DFT results

Ru-Cu compound RuCu$_{5}$ (Pm, #6) / LDA / DOS within ~0.4 eV of E$_{F}$: 0.528 states/eV per atom
Pd-Ag compound Pd$_{5}$Ag$_{2}$ (C2/c, #15) / LDA / DOS within ~0.4 eV of E$_{F}$: 1.368 states/eV per atom
lanthanum bismuth sulfide (La$_{2}$BiS) (R$\bar{3}$m, #166), point defect Se$_{\mathrm{S}}$, 25% Se-doped / HISS / DOS within ~0.4 eV of E$_{F}$: 0.361 states/eV per atom
Zr4AlC2Sb (P-6m2), neutral Zr vacancy (site 2 of 2), 32-atom cell / HSE / DOS within ~0.4 eV of E$_{F}$: 0.397 states/eV per atom
Ti2MoBi (P4/mmm), neutral Mo-on-Ti antisite, 32-atom cell / GGA-PBEsol / DOS within ~0.4 eV of E$_{F}$: 0.790 states/eV per atom
CaPdAs2 (P21/m), neutral Ca vacancy, 32-atom cell / r²SCAN+SOC / DOS within ~0.4 eV of E$_{F}$: 0.374 states/eV per atom
Ta2Al (I41/amd), Ti substituting for Ta (next to 6 Al and 6 Ta), 1 in 16 / r²SCAN / DOS within ~0.4 eV of E$_{F}$: 0.493 states/eV per atom
Mg-Rh-Zn compound Mg$_{3}$RhZn$_{8}$ (R3m, #160), point defect Sn$_{\mathrm{Zn}}$ (site 3 of 4), 12.5% Sn-doped / LAK (remark: doubtful) / DOS within ~0.4 eV of E$_{F}$: 0.278 states/eV per atom